Computed values

rev-vdW-DF2 gives CHCCHC on the (211) surface of iridium a smallest bond length between C of the adsorbate and Ir of the surface of 1.99 Å, a longest C-C bond length in the adsorbate of 1.46 Å and a C–H bond distance in the adsorbate of 1.10 Å.